DFT results

formula; symmetry; theory; remark; energy relative to the composition-weighted average of TlHF₂ and InHF₂ in their R3̄m forms [meV atom⁻¹]
In₂TlH₃F₆; #12; PBEsol; doubtful: the cell and its end members may not have kept one structure; -0.246